| formula | symmetry | case | method | remark | result |
|---|---|---|---|---|---|
| (010) HgCd<sub>3</sub>MgTe<sub>5</sub> surface | Cm, no. 8 | t<sub>film</sub> = 6.9 Å | WC | - | EA 3.76 eV |
| Cu<sub>4</sub>PtNb | F-43m, no. 216 | Zn at the Cu position (ZnCu), 1 in every 16 substituted | DFT-r2SCAN | - | unit-cell parameter a 6.768 Å; average of the 6 shortest interatomic distances from the doping site 2.394 Å; ΔV<sub>atom</sub>/V<sub>atom</sub> 0.545 % |
| Rb2PbO3 | Pnma | Ga substituting for Pb, 1 in 4 | DFT-PBEsol | - | net spin magnetisation per cell 0.968 μB; maximum spin magnetic moment on a single atom 0.438 μB |
| Al<sub>4</sub>RuSc<sub>5</sub> | P4/mmm, no. 123 | - | DFT-PBEsol | - | E<sub>f</sub> -0.52 eV/atom |
| Cs4H3Br | Pmmm | neutral Cs vacancy (site 1 of 3), 32-atom cell | DFT-r2SCAN | - | avg. 1NN radial relaxation around the defect (+ outward, − inward) 0.318 Å; maximum displacement of a host atom from its unrelaxed position 0.323 Å |
| (100) Ni<sub>8</sub>PtCo<sub>2</sub> surface | C2/m, no. 12 | t<sub>film</sub> = 18.4 Å | DFT-PBEsol | - | net magnetic moment μ 0.83 μ_B/atom |
| Au2Cu2Sn3Bi | P3m1 | (11-20) surface, 8.6 Å film | DFT-HSE06 | - | work function φ 4.48 eV |
| (110) CaLi<sub>2</sub>I<sub>4</sub> surface | C2/m, no. 12 | t<sub>film</sub> = 8.6 Å | TASK | - | EA 1.40 eV |
| (11-20) Ga<sub>3</sub>InLa<sub>4</sub> surface | R-3m, no. 166 | t<sub>film</sub> = 13.3 Å | DFT-HSE06 | doubtful: the cell's symmetry or starting geometry may have kept it from a lower structure | electronic density of states near the Fermi level (within about 0.2 eV) 0.508 states/eV per atom |
| (11-20) Co<sub>5</sub>Fe<sub>3</sub> surface | P3m1, no. 156 | t<sub>film</sub> = 4.9 Å | PET-OMat-S (machine-learned potential) | - | surface energy σ 2.45 J m⁻² |
| TiAl<sub>2</sub>MgO<sub>6</sub> | R3, no. 146 | P at the O position (PO) (site 1 of 2), 1 in every 24 substituted | DFT-r2SCAN | - | substitution energy E<sub>sub</sub> 9.02 eV |
| (110) NiPt<sub>3</sub>Ta surface | C2/c, no. 15 | t<sub>film</sub> = 8.5 Å | PET-OMat-S (machine-learned potential) | - | surface energy σ 2.11 J m⁻² |
| Fe8Zn | I4/mmm | (100) surface, 8.4 Å film | r2SCAN+rVV10 | - | electronic density of states near the Fermi level (within about 0.2 eV) 0.651 states/eV per atom; spin polarization ratio near the Fermi energy -58.29 %; maximum spin magnetic moment on a single atom 3.189 μB |
| PtRb<sub>3</sub>H<sub>5</sub> | P4/mbm, no. 127 | - | DFT-HSE06 | - | theoretical widest gap in the density of states around E<sub>F</sub> 3.707 eV; theoretical HOMO-LUMO gap 3.707 eV |
| Ba2ZrTiO6 | Fm-3m | Nb substituting for Zr, 1 in 4 | DFT-PBEsol | - | unit-cell parameter a 8.120 Å; average of the 6 shortest interatomic distances from the doping site 2.015 Å; ΔV<sub>atom</sub>/V<sub>atom</sub> -0.816 % |
| Mg<sub>2</sub>CdS<sub>2</sub>Se | Cm, no. 8 | - | DFT-HSE06 | - | directionally averaged hole effective mass (harmonic mean) 0.477 mₑ |
| Co<sub>3</sub>FeScZr<sub>3</sub> | C2/c, no. 15 | - | DFT-PBEsol | doubtful: it relaxed to a cell whose proportions differ from the given one's by over 8% | electronic density of states near the Fermi level (within about 0.4 eV) 0.760 states/eV per atom; spin polarization ratio near the Fermi energy 12.04 %; maximum spin magnetic moment on a single atom 0.807 μB; ΔE<sub>mix</sub> vs. I4/mmm Sc<sub>4</sub>FeCo<sub>3</sub> and I4/mmm Zr<sub>4</sub>FeCo<sub>3</sub> -18.04 meV per atom |
| fluorite-type Sn<sub>2</sub>Pt | Fm-3m, no. 225 | Ru at the Sn position (RuSn), 1 in every 16 substituted | DFT-HSE06 | doubtful | substitution energy E<sub>sub</sub> 1.97 eV |
| (11-20) WNbHfC<sub>3</sub> surface | P3m1, no. 156 | t<sub>film</sub> = 4.7 Å | r2SCAN+D3(BJ) | - | electronic density of states near the Fermi level (within about 0.2 eV) 0.532 states/eV per atom |
| FeLaO<sub>3</sub> | Imma, no. 74 | S at the O position (SO) (5-fold site), x_S = 16.7% | HSE12s | - | net spin magnetisation per cell 10 μB; maximum spin magnetic moment on a single atom 4.226 μB |
| (110) PdRhFe surface | P4/nmm, no. 129 | t<sub>film</sub> = 3.8 Å | DFT-HSE06 | doubtful | electronic density of states near the Fermi level (within about 0.2 eV) 0.368 states/eV per atom |
| Ga<sub>2</sub>AuBa | - | (11-20)-oriented film, thickness: approx. 9 Å, indexing: ordered cell, substitution: Cd for outermost Ga | DFT-r2SCAN | - | work function φ 3.41 eV |
| eulytine (Bi<sub>4</sub>Si<sub>3</sub>O<sub>12</sub>) | - | Cr at the Si position (CrSi), 1 in every 6 substituted | DFT-HSE06 | doubtful: it includes the strain energy of another functional's geometry | substitution energy E<sub>sub</sub> 3.68 eV |
| HgCdTe<sub>2</sub> | I-42d, no. 122 | - | DFT-r2SCAN | - | theoretical band-gap energy 0.32 eV |
| Mg7InSn2 | I4/mmm | neutral Mg-on-Sn antisite, 30-atom cell, from the pure elements | MS0 | doubtful: it includes the strain energy of another functional's geometry | E<sub>f</sub> 1.54 eV |
| MgCd2Zn3S6 | P31m | - | DFT (LDA) | - | directionally averaged hole effective mass (harmonic mean) 0.439 mₑ |
| Ga2SeS | Pmn21 | - | evGW0@PBEsol | - | theoretical minimum vertical band gap 2.494 eV |
| Zr4InC2Se | P-6m2 | neutral In-on-Se antisite, 32-atom cell | DFT-r2SCAN | - | avg. 1NN radial relaxation around the defect (+ outward, − inward) 0.101 Å; maximum displacement of a host atom from its unrelaxed position 0.110 Å |
| (001) Fe<sub>2</sub>P surface | Pnma, no. 62 | t<sub>film</sub> = 12.9 Å | DFT-PBEsol | - | net magnetic moment μ 0.75 μ_B/atom |
| InS | - | atomically thin sheet | DFT-HSE06 | - | ionization potential (IP) 6.82 eV |
| CoGdSi<sub>3</sub> | I4mm, no. 107 | Bi at the Si position (BiSi) (5-fold site), 1 in every 15 substituted | DFT-r2SCAN | - | electronic density of states near the Fermi level (within about 0.4 eV) 0.333 states/eV per atom; spin polarization ratio near the Fermi energy 2.36 %; net spin magnetisation per cell 34.84 μB; maximum spin magnetic moment on a single atom 7.058 μB |
| In<sub>8</sub>TeS<sub>2</sub>Se<sub>5</sub> | Pm, no. 6 | atomically thin sheet, 2 monolayers | HSE06+D3 | - | theoretical minimum vertical band gap 1.882 eV |